Computed values

Within r²SCAN, tetragonal Al4V2Hf (space group I4/mmm) is found to have a plasma energy ħω_p of 1.95 eV, a r.m.s. Fermi speed of 3.16 ×10⁵ m/s, a ρ_0λ product of 43.7 ×10⁻¹⁶ Ω m², a ħω_p,min of 1.42 eV, a largest intraband plasma frequency of 2.16 eV and a resistivity–mean free path product along the best axis of 34.9 ×10⁻¹⁶ Ω m². Within r²SCAN, monoclinic IrPdO4 (space group P2/m) is found to have a plasma energy ħω_p of 1.70 eV, a r.m.s. Fermi speed of 2.66 ×10⁵ m/s, a ρ_0λ product of 50.3 ×10⁻¹⁶ Ω m², a ħω_p,min of 0.59 eV, a largest intraband plasma frequency of 2.22 eV and a resistivity–mean free path product along the best axis of 32.3 ×10⁻¹⁶ Ω m².